DFT results

According to DFT-PBEsol, Rh4CoSi2 [R-3m] (spins 120° spiral) has a largest local magnetic moment (spin contribution) of 1.695 Bohr magnetons and a DOS near EF (about ±0.4 eV) of 0.852 states/eV per atom.